N12 gives the neutral phosphorus vacancy (site 2 of 2) in triclinic Cd₂P₂O₇ (space group P1̄) (44-site supercell) a net spin moment of the cell of 2.999 μB and a largest spin moment on one atom of 0.854 μB.